First-principles data

ωB97M-V/SMD//B3LYP-D4 with no outer waters predicts that [AsO(C2O4)(OH)]²⁻ dissolved in water (distorted seesaw, singlet, ligand bound by 2 carboxyl O; ligand, in any protonation state: oxalate) has a Wiberg bond order, As–carboxyl O (minimum) of 0.09, a greatest Wiberg BO of any As–O(carboxy) bond of 0.43, a Wiberg bond index (WBI) of the As–oxo bond of 1.22 and a Wiberg bond order of the As–hydroxide bond of 0.71.